At the DFT-LDA level, a Sn_As center in Sc4GeAsTe2 (P2/m) (sublattice concentration 1/4) (remark: doubtful: it includes the strain energy of another functional's geometry) shows an energy of substitution of 2.1 eV. At the optB88-vdW level, a Sb_Si center (4-fold site) in Ca2Rh4AlSi3 (C222) (sublattice concentration 1/9) (remark: doubtful: it includes the strain energy of another functional's geometry) shows an energy of substitution of 0.8 eV. According to optB88-vdW, a Mo_Ru center in B2 VRu (sublattice concentration 1/16) (remark: doubtful: it includes the strain energy of another functional's geometry) has an energy of substitution of -0.6 eV. According to LAK, a Mg_Sn center (site 6 of 6) in Si7GeSn6 (Imm2) (sublattice concentration 1/12) (remark: doubtful: it includes the strain energy of another functional's geometry) has an energy of substitution of 1.5 eV. At the HSE06 hybrid DFT level, Zr substituting for Ti in TiNb3C2As2 (P3m1) (1 in 4) shows an energy of substitution of 0.0 eV. According to r2SCAN meta-GGA, a Mg_Zr center in c-zirconium(IV) nitride (I-43d) (sublattice concentration 1/12) (remark: doubtful) has an energy of substitution of 4.7 eV. According to HSE06+D3(BJ), an I_Se center (site 8 of 8) in ordered In0.625Ga0.375Se (Pm) (sublattice concentration 1/16) (remark: doubtful: it includes the strain energy of another functional's geometry) has an energy of substitution of 1.3 eV. At the r²SCAN+rVV10 level, Sc substituting for Ca in CaCu3Se3 (R-3) (1 in 4) (remark: doubtful: it includes the strain energy of another functional's geometry) shows an energy of substitution of -0.2 eV. According to HSE06 hybrid DFT, a P_N center in Sc3N2 (P-3m1) (sublattice concentration 1/14) (remark: doubtful: it includes the strain energy of another functional's geometry) has an energy of substitution of 2.4 eV. At the PET-OMat-S (machine-learned potential) level, a Mn_Ni center (site 3 of 3) in WNi7 (P-6m2) (sublattice concentration 1/21) shows an energy of substitution of 0.1 eV. According to TM, P substituting for O (site 6 of 7) in PbZr3O7 (P21/m) (1 in 28) (remark: doubtful: it includes the strain energy of another functional's geometry) has an energy of substitution of 7.8 eV. At the DFT (PBEsol) level, a Ge_P center (site 1 of 2) in NaYP2O7 (sodium yttrium pyrophosphate) (P21) (sublattice concentration 1/8) shows an energy of substitution of 5.2 eV. At the HSE06 hybrid DFT level, Li substituting for V in V (Im-3m) (1 in 32) shows an energy of substitution of 1.7 eV. According to DFT (PBEsol), Ag substituting for Ge in Zr3GeO8 (I-42m) (1 in 4) has an energy of substitution of 7.8 eV. According to PET-MAD-S 1.6 (machine-learned potential), a Ga_Si center (6-fold site) in Hf2Ni12Si7 (P-3) (sublattice concentration 1/14) has an energy of substitution of 0.2 eV. At the rMS-RPBEl level, a Ni_Co center in Co2AuSn4 (R-3m) (sublattice concentration 1/8) (remark: doubtful: it includes the strain energy of another functional's geometry) shows an energy of substitution of -0.6 eV. At the PET-OMat-S+D3(BJ) (machine-learned potential) level, a Ge_In center (next to 3 As and 1 Sb) in In2Al6AsSb7 (P3m1) (sublattice concentration 1/6) shows an energy of substitution of 0.9 eV. At the DFT (PBEsol) level, Se substituting for O (6-fold site) in hexagonal La2O3 (P-3m1) (1 in 18) shows an energy of substitution of 2.9 eV. According to PET-OMat-S (machine-learned potential), a Zn_Al center in double perovskite strontium aluminum tantalate (Fm-3m) (sublattice concentration 1/4) (remark: doubtful) has an energy of substitution of 5.4 eV. At the DFT (PBEsol) level, an Al_Sn center in Pd6SnBi2 (Cm) (sublattice concentration 1/4) shows an energy of substitution of -0.4 eV. At the HSE06 hybrid DFT level, an In_Cu center in chalcopyrite copper aluminum disulfide (sublattice concentration 1/8) (remark: doubtful: it includes the strain energy of another functional's geometry) shows an energy of substitution of 2.4 eV. At the DFT (PBEsol) level, an Ag_Si center in Nb3Si2 (P4/mbm) (sublattice concentration 1/12) shows an energy of substitution of 2.2 eV. According to DFT (PBEsol), Ni substituting for Ir (next to 4 Ir and 8 Nb) in Nb3Ir4Zn (P4/mmm) (1 in 16) has an energy of substitution of 0.8 eV. At the PET-OMat-S (machine-learned potential) level, a Se_Te center (next to 3 Sc) in Sc2GeSb2Te7 (P-3m1) (sublattice concentration 1/21) (remark: doubtful: it includes the strain energy of another functional's geometry) shows an energy of substitution of -0.7 eV. According to PET-MAD-S 1.6 (machine-learned potential), Mo substituting for Al in L12 TiAl3 (Pm-3m) (1 in 24) has an energy of substitution of 0.0 eV. According to HSE06 hybrid DFT, a Lu_Mo center in scheelite-type barium molybdate (sublattice concentration 1/4) has an energy of substitution of 5.2 eV. At the MACE-MPA-0 (machine-learned potential) level, N substituting for C (site 2 of 4) in NbTi5C6 (P2/m) (1 in 24) shows an energy of substitution of -1.9 eV. According to SCAN+rVV10, Be substituting for Al in MoAl12 (Im-3) (1 in 48) (remark: doubtful: it includes the strain energy of another functional's geometry) has an energy of substitution of 0.8 eV. According to PET-OMat-S (machine-learned potential), a S_Se center in TiSe (titanium monoselenide) (P-6m2) (sublattice concentration 1/18) has an energy of substitution of -0.6 eV. At the DFT (PBEsol) level, a Pb_Al center (site 2 of 3) in Al3P2As (Cmc21) (sublattice concentration 1/36) shows an energy of substitution of 2.3 eV. According to r²SCAN+D3(BJ), a Pb_Sn center in Hf3Sn2S2Se8 (P-3m1) (sublattice concentration 1/6) has an energy of substitution of 1.2 eV. At the SCAN+rVV10 level, a Sb_Ge center (next to 1 Ge and 3 P) in Ge3AsP2 (C2/m) (sublattice concentration 1/18) (remark: doubtful: it includes the strain energy of another functional's geometry) shows an energy of substitution of 1.4 eV.